DFT results

compound, system, functional, remark, "strain-induced shift in formation energy under +2% in-plane biaxial strain on (001), charge state q = 0 [meV]"
alpha-quartz SiO2, "complex of F at the O position and F at the O position (F_O–F_O), most stable geometry for each charge state", hybrid DFT (HSE06), it may have changed its form; not checked against measurements, -55